DFT results

Compound, Symmetry, Theory, Result
VPd6Au3, P2_1/m, r²SCAN, first-neighbor distance r(V–Pd) 2.61 Å; first-neighbor distance r(Pd–Pd) 2.67 Å; first-neighbor distance r(Pd–Au) 2.77 Å
SrYGa2, P4/mmm, r²SCAN, first-neighbor distance r(Ga–Ga) 3.04 Å; first-neighbor distance r(Y–Ga) 3.07 Å; first-neighbor distance r(Sr–Ga) 3.40 Å
SrNi5In, R-3m, r²SCAN, first-neighbor distance r(Ni–Ni) 2.40 Å; first-neighbor distance r(Ni–In) 2.69 Å; first-neighbor distance r(Sr–Ni) 2.84 Å
CrVO4-type vanadium(III) phosphate, Cmcm, r²SCAN+U, first-neighbor distance r(P–O) 1.52 Å; first-neighbor distance r(V–O) 1.93 Å
PdPt8In2, Immm, r²SCAN, first-neighbor distance r(Pt–In) 2.71 Å; first-neighbor distance r(Pt–Pt) 2.72 Å; first-neighbor distance r(Pd–Pt) 2.76 Å
Ag4S2F, Cmcm, r²SCAN, first-neighbor distance r(Ag–S) 2.48 Å; first-neighbor distance r(Ag–F) 2.51 Å
Ti2Co4Ga3, P-3m1, r²SCAN, first-neighbor distance r(Co–Co) 2.36 Å; first-neighbor distance r(Co–Ga) 2.40 Å; first-neighbor distance r(Ti–Co) 2.45 Å
Y2RuAuAl4, Amm2, r²SCAN, first-neighbor distance r(Ru–Al) 2.56 Å; first-neighbor distance r(Au–Al) 2.62 Å; first-neighbor distance r(Y–Ru) 2.87 Å; first-neighbor distance r(Y–Au) 2.94 Å
CeScNi2Ge2, P-3m1, r²SCAN, first-neighbor distance r(Ni–Ge) 2.42 Å; first-neighbor distance r(Sc–Ni) 2.72 Å; first-neighbor distance r(Ce–Ge) 3.14 Å
ordered Sr0.625Ca0.375Te, R-3m, r²SCAN+rVV10, first-neighbor distance r(Ca–Te) 3.22 Å; first-neighbor distance r(Sr–Te) 3.28 Å
Ba3PbRhO6, R-3c, r²SCAN, first-neighbor distance r(Rh–O) 2.06 Å; first-neighbor distance r(Pb–O) 2.45 Å; first-neighbor distance r(Ba–O) 2.76 Å
C13H12N2O2, Cc, r²SCAN+rVV10, first-neighbor distance r(H–O) 1.02 Å; first-neighbor distance r(C–H) 1.08 Å; first-neighbor distance r(C–O) 1.22 Å; first-neighbor distance r(C–N) 1.34 Å; first-neighbor distance r(C–C) 1.38 Å